Computed values

When missing oxygen atom in amorphous In-Ga-Sn oxide with In, Ga and Sn in the atomic ratio 4:1:1 (sample of 22 electron-trapping sites, Fermi energy at the conduction band edge) is calculated with HISS (remark: a learned potential made the glass; not checked against measurements), the site fraction with stable q = +2 is 77 % and the site fraction with stable q = 0 is 23 %.
When an O atom (neighbours Zn at 1.95 Å (which has 4 O), In at 2.10 Å (5 O), In at 2.17 Å (5 O), Zn at 2.21 Å (5 O)) in amorphous In-Ga-Zn oxide (In:Ga:Zn = 3:1:2) (defect-free, quenched sample 6, 1 eV broadening, energy scale calibrated to ZnO's measured peak) is calculated with r2SCAN with a full core hole (remark: such values missed their lab check; a learned potential made the glass), the O K-edge absorption onset at a cross section of 0.25 Mb is 531.73 eV, the normalized first moment of the O K-edge XAS spectrum over 528–548 eV is 538.37 eV, the photon energy of the 1st of 3 absorption maxima at the oxygen K edge is 535.1 eV, the energy position of oxygen K-edge XANES peak 2 of 3 is 538.4 eV and the O K-edge photoabsorption peak location (no. 3 of 3) is 546.4 eV.
When an ordered monolayer of the sulfonic acid C4H10O3S (R-SO3H → RSO3* + ½ H2, R = butyl) on clean platinum (111) surface (molecules packed at 3.75 per nm², 1 to a cell) is calculated with optB88-vdW on rev-vdW-DF2 geometries (remark: not checked against measurements), the monolayer formation energy per molecule from the uncoated substrate and the vapor (negative values favorable) is -0.94 eV.
When the point defect Pd$_\text{Mg}$ in Mg1 O1 (spin state with total moment 2 μB for defect charge 0 and 1 μB for defect charge -1) is calculated with HISS (remark: such barriers missed their lab check, and real ones can be far lower), the ΔE$_{b}$ for e⁻ capture (Marcus), initial charge state 0 is 0.37 eV, the hole capture barrier E$_{b}$ (classical, CCD, initial charge state q = -1) is 2.50 eV and the E$_{b}$ (Marcus), hole capture, q = -1 is 2.01 eV.
When a free-standing Hf$_{0.5}$Zr$_{0.5}$O$_{2}$ slab (parent phase: polar orthorhombic Pca21, orientation: (100), cation layers: 6) ([001] polar axis, Hf and Zr on alternating atomic planes, NH$_{3}$ adsorbed on both surfaces at 2 per 26 Å² each) is calculated with r2SCAN+rVV10 (remark: not checked against measurements), the average QTAIM charge of NH$_{3}$ with 1 cation neighbor at the surface with negative polarization charge is 0.01 e.
We ran RPBE//r2SCAN+rVV10 on the etch step (*Si)(*SiF)SiF2 + F2(g) → (*Si)SiF3 + *SiF2 (F2 breaking the Si-Si chain bond; once the site has reacted with 1 F2) on Si(110), with one F on each top Si atom (1.25 nm² cell) (remark: r2SCAN+rVV10 missed its lab check on barriers; a lower path may exist; for an etchant aimed at that atom, though a free one may go elsewhere) and found that its E(TS) − E(adsorbed reactants) is 0.10 eV, its TS energy relative to isolated reactants is 0.18 eV and its overall barrier height (largest energy of any state relative to any preceding state) is 0.18 eV.
We ran r2SCAN on an O vacancy holding two H (charge 0) in amorphous ternary oxide containing indium and zinc in a mole ratio of 5 to 1 (remark: not checked against measurements; a learned potential made the glass; with the core hole its sign may differ; some sites aren't minima in HSE06; some sites include a lasting rearrangement of the glass) and found that its initial-state ΔE$_{B}$(O 1s) (mean for the defect's O neighbors within 4 Å, referenced to the same atoms in the defect-free cell, averaged over 8 sites) is 0.02 eV, its initial-state O 1s core-level shift (CLS) in binding energy, averaged over O within a 4 Å radius of the defect versus the same atoms in the pristine host, lowest among 8 defect sites is -0.07 eV, its initial-state chemical shift of the O 1s binding energy (average for neighbouring O atoms up to 4 Å from the defect, relative to their own defect-free values, upper end of the range over 8 sites) is 0.08 eV and its 1σ of the initial-state O 1s ΔBE across 8 sites (mean over O within 4 Å of the defect, vs. the same atoms without the defect) is 0.05 eV.
We ran RPBE on palladium diffusing through bulk rhodium (remark: the same calculation in r2SCAN missed its lab check) and found that its relative energy of substitutional Pd, referenced to the most stable Pd state there is 0.00 eV and its substitutional palladium–rhodium vacancy pair energy relative to the most stable palladium state there is 1.60 eV.
When N on O's site near the interface of amorphous Al2O3 on amorphous InGaZnO4 (5.2 Å into the amorphous Al2O3 from interface 2, at a site bonded to 3 Al) is calculated with TASK (remark: one site in one model; includes a wider rearrangement of the stack; not converged with the cell's size; the same calculation in HSE06 missed its lab check), the effective correlation energy U (negative for negative-U behavior), charge state +1 is -0.06 eV and the effective correlation energy U (negative for negative-U behavior), charge state 0 is 0.65 eV.
We ran transition-state theory on HSE06-D3(BJ)//r2SCAN+rVV10 on the reaction Bi (adatom) + Si (top layer) → Bi (top layer) + Si (adatom) (an adatom's exchange into the top layer) on clean Si(001)-2x1 with its in-plane lattice constant changed by −1.5% (surface cell area 2.29 nm²) (remark: not checked against measurements; a structure isn't fully relaxed; its electronic state is in doubt; may be too high, as neighbouring dimers tilt alike at a saddle) and found that its log10 of k in 1/s for the activated step at a temperature of 400 °C is 3.6, its log10 of k in 1/s for the activated step at a temperature of 600 °C is 5.8, its log10 of k in 1/s for the activated step at a temperature of 800 °C is 7.1 and its log10 of k in 1/s for the activated step at a temperature of 1000 °C is 8.1.
We ran r2SCAN on In solute at the Σ19 (116)/[1$\bar{1}$0] symmetrical tilt grain boundary of bcc Mo (0.61 nm² per solute atom) (remark: only its sign was checked against measurements) and found that its solute-induced change in the work of separation per solute atom in the Rice-Wang model, solute staying where cleavage leaves it (negative = embrittling) is -0.95 eV and its change in ideal work of separation per area, solute remaining where cleavage leaves it is -0.25 J/m^2.
We ran LDA on perovskite-phase SrTiO$_{3}$ with Na occupying 2 of the Sr sites and Nb occupying 2 of the Ti sites in 8 formula units (a single quasirandom cell relaxed at zero stress, Cm, a ≤ b ≤ c in the pseudocubic frame, one domain at 0 K, clamped strain) (remark: the same calculation in r2SCAN+rVV10 missed its lab check; functionals give different space groups; seems to include a switch that may be irreversible; the cell is polar, so this may be a frozen ferroelectric's response; omits the quantum motion that keeps real SrTiO3 non-polar) and found that its effective k value along c over ±1 MV/cm is 228, its field-induced polarization at 1 MV/cm along c (stiffer field polarity) is 10.08 μC cm⁻², its charged energy density at 1 MV/cm along c, in the less polarisable sense is 4.36 J/cm³, its change in c-axis polarization on applying 1 MV/cm along c with the softer polarity is 30.10 μC cm⁻² and its ESD at 1 MV/cm (along c, softer polarity) is 12.16 J/cm³.
When a Zn atom (bonded to 4 O at 1.88 to 2.17 Å) (the lower in coupling of 2 such) in amorphous ternary oxide containing indium and zinc in a mole ratio of 1 to 5 (quenched sample no. 4, free of defects) is calculated with LAK on r2SCAN geometries (remark: such values missed their lab check; a learned potential made the glass), the electric quadrupole interaction constant C_Q(⁶⁷Zn) is -37.6 MHz.
We ran r2SCAN+rVV10//rev-vdW-DF2 on the reaction Co(CO)* → Co* + CO* on Si-terminated CoSi2(111) precovered with 2.7 Co per nm² (1.12 nm² surface supercell) (remark: the same calculation in rev-vdW-DF2 missed its lab check on clean surfaces' barriers; may include the slab's own magnetism; only an estimate, as no saddle converged) and found that its change in transition-state energy from the clean surface, with both energies relative to the gas is 0.23 eV.
When the point defect Si$_\text{Al}$ in theta-Al$_{2}$O$_{3}$ (C2/m) (charge 0, spin 1/2, on the Al site with 4 O at a mean 1.77 Å, about C1 symmetry, nucleus: Al with 6 O at 1.86 to 2.00 Å, 3.29 Å from the atom with the most spin) is calculated with PBEsol on HSE06 geometries (remark: this charge is never the stable one; the isotropic part lacks core polarization), the ²⁷Al Fermi contact coupling A$_{iso}$ is 62.0 MHz and the axial part b of the aluminum-27 hyperfine interaction (A∥ = A$_{iso}$ + 2b) is 2.03 MHz.
We ran rev-vdW-DF2//r2SCAN+rVV10 on CO/GaAs(110)-(OH,H) with one OH on every top Ga and one H on every top As (coverage 0.74 per nm², reacted: CHO2 (with OH from the surface, on Ga)) (remark: not checked against measurements; the surface is metastable, as it has a lower form; other products may be lower) and found that its adsorption energy with surface reaction, referenced to the gas-phase molecule (exothermic negative) is -1.08 eV.
When an O atom (bonded to 3 In and 1 Ga; 2.33 Å from the defect) at an O vacancy (charge +2; the missing O was bonded to 4 In; nearest metals In at 2.2 Å, In at 2.4 Å, In at 2.6 Å, Ga at 2.7 Å and In at 2.8 Å) in amorphous In-Ga-Zn oxide (In:Ga:Zn = 2:3:1) is calculated with r2SCAN (remark: not checked against measurements; a learned potential made the glass; without the cell's charged background, about 0.2 eV higher per unit of positive charge; with the core hole its sign may differ), the initial-state O 1s core-level binding energy shift relative to the O average in the defect-free film is 0.26 eV and the O 1s binding energy shift in the initial-state approximation, relative to the same atom without the defect is 0.37 eV.
We ran HSE06-D3(BJ)//r2SCAN+rVV10 on the reaction N-GaMe2* + N → N-GaMe(CH2)* + NH (hydrogen abstraction by a radical; following N-H* + GaMe3 → N-GaMe2* + CH4; the grafted Ga is bonded to one N and one NH2 of the surface) on NH$_{2}$/H-terminated GaN(10$\bar{1}$0) (one NH$_{2}$ per surface Ga, one H per surface N) (0.99 nm² surface cell) (remark: not checked against measurements) and found that its ΔE from infinitely separated reactants to infinitely separated products is 0.76 eV, its ΔE$_{rxn}$ from separated reactants to products still adsorbed on the surface is 0.58 eV and its energy of desorption of the volatile reaction product is 0.19 eV.
When an O atom (bonded to 3 Ga at 1.84 to 1.97 Å) in amorphous ternary oxide containing indium and gallium in a mole ratio of 1 to 5 (quenched sample no. 3, free of defects) is calculated with LAK on r2SCAN geometries (remark: such values missed their lab check; a learned potential made the glass), the NQCC C_Q for ¹⁷O is 4.89 MHz.
We ran rev-vdW-DF2 on the band of the O-H stretch of OH bonded to Hf (one mode per cell) at the reacting site after the step Hf-O-H* + ZnEt2 → Hf-O-ZnEt* + C2H6 (earlier: HfCl4 binds at O-H and loses Cl as HCl, then H2O replaces the grafted group's Cl with OH, releasing HCl (three times)) on hydroxylated (101) face of α-cristobalite SiO$_{2}$ with 4.9 OH nm⁻² present as single silanols (1.6 nm² supercell) (remark: not checked against measurements; the product may have lower forms) and found that its infrared band strength per cell for out-of-plane polarisation is 4.6 km/mol.
When 2H-MoSe$_{2}$:Cl (P63/mmc, 6.25% Se-site substitution, [Cl] = 2.0×10²¹ cm⁻³) (bulk, neutral dopants in a periodic supercell, pristine r2SCAN+rVV10 lattice constants, 3m site symmetry, SOC neglected) is calculated with r2SCAN on r2SCAN+rVV10 geometries (remark: not checked against measurements; another form is close in energy, and other methods may prefer it), the calculated mean energy of the majority-spin in-gap impurity band above the valence band maximum is 0.90 eV, the calculated E$_{bottom}$(in-gap impurity band, majority spin) − E$_{V}$ is 0.55 eV, the calculated highest energy of the dopant-induced gap band in the majority spin channel with respect to the VBM is 1.33 eV, the filling fraction of the dopant-induced majority-spin band in the gap is 77 %, the Cl site-projected character of the majority-spin impurity band (IB) within the bandgap is 7 % and the combined contribution of the sites adjacent to the Cl dopant to the spin-majority defect band in the gap is 79 %.
We ran harmonic transition-state theory on optB88-vdW//rev-vdW-DF2 on the surface reaction (CH$_{3}$)$_{3}$CNH$_{2}$(ads) → CH$_{3}$C(CH$_{2}$)(CH$_{3}$)NH$_{2}$(ads) + H(ads) on Ir(111) precovered with 1.9 ethylcyclopentadienyl groups per nm² (1.61 nm² surface supercell) (remark: the same calculation in rev-vdW-DF2 missed its lab check on clean surfaces' barriers; any barrier to entering the layer is left out; may be too fast, as any rise to the separated fragments isn't counted) and found that its log10(s$_{r}$) at 300 °C, with s$_{r}$ the reactive sticking coefficient without blocking by the layer is -1.3.
When a single Pb adatom on monolayer MoSe2 is calculated with PBEsol (remark: the same calculation in r2SCAN+rVV10 missed its lab check on barriers), the activation energy for adatom hopping along the easiest direction is 0.099 eV.
We ran HSE06 on r2SCAN geometries on an O atom (neighbours Ga at 1.85 Å (which has 3 O), Zn at 1.96 Å (4 O), In at 2.14 Å (5 O); 3.1 Å from the defect) at an O vacancy holding one H (charge 0; as H on metal; the missing O was bonded to 1 Ga and 3 Zn; nearest metals Zn at 1.6 Å, Ga at 1.8 Å, Zn at 2.2 Å, Zn at 2.7 Å and Zn at 3.5 Å) in amorphous In-Ga-Zn-O (In:Ga:Zn = 1:3:6) (remark: a learned potential made the glass; this form is never the stable one in HSE06) and found that its atomic s spin population ρ$_{s}$ in the PAW sphere is 0.009 electrons and its p-projected spin density integrated over the atomic PAW sphere is 0.068 electrons.